Simulation summary

| Formula | Symmetry | Method | Result |
|---|---|---|---|
| MgPt4Sn7 | I-42m | PBEsol | net moment 0.0 μB per atom |
| HgAu7TcSb7F48 | P-1 | r2SCAN+rVV10 | volume 15 Å³ per atom |